compound, system, method, remark, etch product desorption energy [eV]
amorphous Al2O3 with 7.2 F per nm², "reaction AlH3* → Al vacancy + AlH3(g) at a top Al atom (originally bonded to 2 O and 2 F), 1.11 nm² cell", ωB97M-V//r2SCAN+rVV10, "not checked against measurements; a state may be metastable; one patch of a glass that a learned potential made; the surface is metastable, as it has a lower form", 1.85
fivefold site on the (01-12) surface of GaF3, "reaction Ga(CH3)2* + F* → Ga vacancy + GaF(CH3)2(g) at a top Ga atom (originally bonded to 5 F), 2.01 nm² slab cell", RPBE//r2SCAN+rVV10, not checked against measurements; a state may be metastable, 0.80
(110)-oriented CuCl surface, "reaction Cu(NH2)* → Cu vacancy + Cu(NH2)(g) at a top Cu atom (originally bonded to 3 Cl), 1.60 nm² slab cell", RPBE//r2SCAN+rVV10, "not checked against measurements; the whole slab distorted, so it may not be the real surface", 2.23
CoCl2(10-14), "reaction Co(DME)* + 2 Cl* → Co vacancy + CoCl2(DME)(g) (DME = 1,2-dimethoxyethane) at a top Co atom (originally bonded to 5 Cl), 1.49 nm² cell", rev-vdW-DF2//r2SCAN+rVV10, not checked against measurements, 1.74
amorphous HfO2 with 6.7 F per nm², "reaction Hf(acac)3* + F* → Hf vacancy + HfF(acac)3(g) at a top Hf atom (originally bonded to 5 F and 1 O), 1.19 nm² cell", rev-vdW-DF2//r2SCAN+rVV10, "not checked against measurements; a state may be metastable; crowded by its periodic images; one patch of a glass that a learned potential made; the surface is metastable, as it has a lower form", 3.67
(10-10)-oriented LaCl3 surface, "reaction La(THF)* + 3 Cl* → La vacancy + LaCl3(THF)(g) at a top La atom (originally bonded to 8 Cl), 1.96 nm² slab cell", r2SCAN+rVV10, not checked against measurements, 4.83
α-AlF3(01-12) at the pentacoordinated surface site, "reaction AlBr* + 2 F* → Al vacancy + AlF2Br(g) at a top Al atom (originally bonded to 5 F), 1.92 nm² slab cell", ωB97M-V//r2SCAN+rVV10, not checked against measurements; a state may be metastable, 4.68
fluorinated wurtzite ZnO(10-10) with 11.9 F/nm², "reaction Zn(PMe3)* + 2 F* → Zn vacancy + ZnF2(PMe3)(g) at a top Zn atom (originally bonded to 4 F and 1 O), 1.34 nm² slab cell", RPBE//r2SCAN+rVV10, "not checked against measurements; a state may be metastable; the surface is metastable, as it has a lower form", 0.49
ScF3(100) at its fivefold site, "reaction ScI* + 2 F* → Sc vacancy + ScF2I(g) at a top Sc atom (originally bonded to 5 F), 1.62 nm² cell", rev-vdW-DF2//r2SCAN+rVV10, not checked against measurements; the vacancy's form may be peculiar to r2SCAN+rVV10, 5.16
"(010) surface of fluorinated β-Ga2O3, 11.6 F atoms/nm²", "reaction Ga(hfac)* + 2 F* → Ga vacancy + GaF2(hfac)(g) at a top Ga atom (originally bonded to 3 F and 2 O), 1.37 nm² slab cell", r2SCAN+rVV10, "not checked against measurements; a state may be metastable; the surface is metastable, as it has a lower form", 4.85
(001)-oriented CuCl2 surface, "reaction Cu(CH3)2* → Cu vacancy + Cu(CH3)2(g) at a top Cu atom (originally bonded to 4 Cl), 1.67 nm² slab cell", RPBE//r2SCAN+rVV10, "not checked against measurements; a lower magnetic state may exist; a state may be metastable; an electron also moves, which the equation doesn't show; its electronic state is in doubt", 1.65
ZnF2(110), "reaction Zn(acac)2* → Zn vacancy + Zn(acac)2(g) at a top Zn atom (originally bonded to 5 F), 1.65 nm² cell", ωB97M-V//r2SCAN+rVV10, not checked against measurements; a state may be metastable; crowded by its periodic images, 2.94
amorphous-state ZrF4, "reaction Zr(CH3)3* + F* → Zr vacancy + ZrF(CH3)3(g) at a top Zr atom (originally bonded to 6 F), 1.39 nm² slab cell", HSE06-D3(BJ)//r2SCAN+rVV10, not checked against measurements; one site of one small amorphous model, 2.38
(110)-oriented MgF2 surface, "reaction MgCl2* → Mg vacancy + MgCl2(g) at a top Mg atom (originally bonded to 5 F), 1.58 nm² slab cell", ωB97M-V//r2SCAN+rVV10, not checked against measurements; a state may be metastable, 4.49
(111)-oriented CuO with a clean surface, "reaction Cu(acac)2* + 2 H* (on O) → Cu vacancy holding 2 H + Cu(acac)2(g) at a top Cu atom (originally bonded to 3 O), 1.39 nm² slab cell", rev-vdW-DF2//r2SCAN+rVV10, not checked against measurements; a state may be metastable; another spin state is close in energy; crowded by its periodic images; its electronic state is in doubt; r2SCAN+rVV10 distorts this crystal's cell, 1.60
amorphous HfOF2, "reaction Hf(CH3)4* → Hf vacancy + Hf(CH3)4(g) at a top Hf atom (originally bonded to 6 F), 1.39 nm² cell", HSE06-D3(BJ)//r2SCAN+rVV10, not checked against measurements; one site of one small amorphous model, 2.27
(01-12)-oriented InF3 surface, "reaction In(C2H5)* + 2 F* → In vacancy + InF2(C2H5)(g) at a top In atom (originally bonded to 6 F), 1.17 nm² slab cell", rev-vdW-DF2//r2SCAN+rVV10, not checked against measurements; a state may be metastable, 3.36
bare bixbyite In2O3(111), "reaction In(SCH3)3* + 3 H* (on O) → In vacancy holding 3 H + In(SCH3)3(g) at a top In atom (originally bonded to 5 O), 1.78 nm² cell", r2SCAN+rVV10, not checked against measurements; a state may be metastable, 3.43
HfF4(100) plus one HfF4 unit, "reaction Hf(PMe3)* + 4 F* → HfF4(PMe3)(g) at the added Hf atom (originally bonded to 6 F), 1.52 nm² slab cell", rev-vdW-DF2//r2SCAN+rVV10, not checked against measurements, 1.91
(10-14)-oriented MgCl2 surface, "reaction Mg(Me2amd)2* → Mg vacancy + Mg(Me2amd)2(g) (Me2amd = N,N'-dimethylacetamidinate) at a top Mg atom (originally bonded to 5 Cl), 1.56 nm² slab cell", RPBE//r2SCAN+rVV10, not checked against measurements, 0.67
(0001)-oriented LaF3 surface, "reaction La(CH3COO)* + 2 F* → La vacancy + LaF2(CH3COO)(g) at a top La atom (originally bonded to 9 F), 1.33 nm² slab cell", rev-vdW-DF2//r2SCAN+rVV10, not checked against measurements, 5.16
NiCl2(10-14) with one added NiCl2 unit, "reaction Ni(hfac)* + Cl* → NiCl(hfac)(g) at the added Ni atom (originally bonded to 4 Cl), 1.44 nm² cell", rev-vdW-DF2//r2SCAN+rVV10, not checked against measurements, 1.41
"fluorinated monoclinic HfO2(-111), with 18.3 F per nm²", "reaction HfCl3* + F* → Hf vacancy + HfFCl3(g) at a top Hf atom (originally bonded to already come out onto the surface, 6.3 Å from its site, and has 6 F), in a rebuilt form of the surface, 1.31 nm² cell", r2SCAN+rVV10, "not checked against measurements; the surface has many rebuilt forms, and lower ones may exist; the surface is metastable, as it has a lower form", 2.68
YF3(010), "reaction Y(hfac)2* + F* → Y vacancy + YF(hfac)2(g) at a top Y atom (originally bonded to 8 F), 1.66 nm² cell", r2SCAN+rVV10, not checked against measurements; a state may be metastable, 5.69
amorphous AlOF, "reaction Al(HCOO)3* → Al vacancy + Al(HCOO)3(g) at a top Al atom (originally bonded to 4 F and 2 O), in a rebuilt form of the surface, 1.39 nm² cell", HSE06-D3(BJ)//r2SCAN+rVV10, not checked against measurements; a state may be metastable; one site of one small amorphous model, 5.23
(110)-oriented CuI surface, "reaction Cu* + I* → Cu vacancy + CuI(g) at a top Cu atom (originally bonded to 3 I), 1.52 nm² slab cell", rev-vdW-DF2//r2SCAN+rVV10, not checked against measurements; includes a rearrangement of the surface; the vacancy's form may be peculiar to r2SCAN+rVV10, 3.17
HfF4(100) plus one HfF4 unit, "reaction Hf(hfac)4* → Hf(hfac)4(g) at the added Hf atom (originally bonded to 6 F), 1.52 nm² slab cell", rev-vdW-DF2//r2SCAN+rVV10, not checked against measurements; crowded by its periodic images, 1.23